DFT results

Within rev-vdW-DF2, the transition state for B diffusion into Al/Co-terminated CoAl(110) (θ_B = 1.5 atoms/nm², between the lowest surface minimum and the lowest subsurface minimum at depth ≤ 2.15 Å) is found to have a lower of the two B vibrational frequencies perpendicular to the path (host atoms fixed) of 636 cm^-1 and a frozen-host vibration frequency of the boron atom for the harder of its two modes transverse to the path of 776 cm^-1.
Within DFT (r2SCAN), one additional B atom incorporated in an amorphous Ti<sub>35</sub>Al<sub>15</sub>N<sub>50</sub> matrix (in one cell, at the most stable site, with nearby atoms N 1.52, Al 2.17, Ti 2.28, Ti 2.45, Ti 2.56, Ti 2.57, Ti 2.67 Å away) (remark: a most stable site has a host atom moved to another place, and a lower one may have been missed; a learned potential made the glass) is found to have a lowest of the three local vibrational mode (LVM) frequencies of B in the frozen host of 401 cm^-1, a vibrational wavenumber of B in the frozen host (intermediate of three modes) of 553 cm^-1 and a boron vibrational wavenumber in the fixed host (highest of three modes) of 712 cm^-1.